{"compound": "Pb4SSe2Te", "space_group": "#123", "system": "(1 1 0) surface, 9.2 Å film", "method": "DFT-HSE06", "E_vac − E_CBM [eV]": 3.6}
{"compound": "ScLuLa2O6", "space_group": "#156", "system": "(11-20) surface, 5.6 Å film", "method": "DFT-r2SCAN", "E_vac − E_CBM [eV]": 1.1}
{"compound": "InPbCsBr5Cl", "space_group": "#1", "method": "WC", "calculated VBM–CBM gap [eV]": 2.7}
{"compound": "sodium lanthanum titanate", "space_group": "#146", "system": "Ti_La^× defect, 40-atom cell", "method": "DD-r²SCANH", "calculated highest occupied to lowest unoccupied eigenvalue gap [eV]": 2.268, "net spin magnetic moment per cell [μB]": 1, "highest spin magnetic moment among all atomic sites [μB]": 0.655}
{"compound": "Mg2CaAsSb", "space_group": "#156", "system": "(11-20) surface, 6.7 Å film", "method": "MS-PBEl", "calculated VBM–CBM gap [eV]": 1.2}
{"compound": "LaOH", "space_group": "#216", "system": "Li_i^× defect, 24-atom cell", "method": "DFT-PBEsol", "remark": "doubtful", "net spin magnetic moment per cell [μB]": 1}
{"compound": "minium (lead(II,IV) oxide)", "method": "DFT-HSE06", "calculated largest gap near E_F [eV]": 2.080, "calculated highest occupied to lowest unoccupied eigenvalue gap [eV]": 2.080, "experiment": "band gap 2.14 eV (red lead)"}
{"compound": "Pt5Ta", "system": "slab model of the (110) surface, about 14 Å thick ({311} on the underlying cubic axes), with Ni for the outermost Pt", "method": "HISS", "D(E) averaged from about 0.2 eV below to about 0.2 eV above E_F [states/eV per atom]": 0.419}
{"compound": "HfCa6Se5S3", "space_group": "#42", "method": "AK13", "average electron effective mass [m_e]": 0.98}
{"compound": "Mg4BaGeSi2", "space_group": "#123", "system": "V_Ba^× defect, 32-atom cell", "method": "HISS", "D(E) averaged from about 0.4 eV below to about 0.4 eV above E_F [states/eV per atom]": 0.196}
{"compound": "FeMo4Nb5", "space_group": "#123", "method": "DFT-HSE06", "remark": "doubtful: it includes the strain energy of another functional's geometry", "formation energy [eV/atom]": -0.1}
{"compound": "BiPt9Hf2", "space_group": "#123", "system": "Pt_Hf^× defect, 24-atom cell, from the pure elements", "method": "r²SCAN+SOC", "remark": "doubtful: it includes the strain energy of another functional's geometry", "E_f [eV]": 4.5}
{"compound": "Pd5FeSb", "space_group": "#123", "system": "Os_Fe defect, 1 in 4", "method": "DFT-PBEsol", "remark": "doubtful", "net spin magnetic moment per cell [μB]": 2.105}
{"compound": "CoTi4", "space_group": "#87", "system": "Fe_Co defect, 1 in 5", "method": "DFT-PBEsol", "D(E) averaged from about 0.4 eV below to about 0.4 eV above E_F [states/eV per atom]": 1.300}
{"compound": "Cd2SeTe", "space_group": "#129", "system": "(1 0 0) surface, 8.3 Å film", "method": "sX-LDA", "remark": "doubtful: this k-mesh is coarse for a metal", "E_vac − E_CBM [eV]": 4.0}
{"compound": "V2KBr2Cl4", "space_group": "#5", "method": "DFT-PBEsol", "calculated VBM–CBM gap [eV]": 0.0}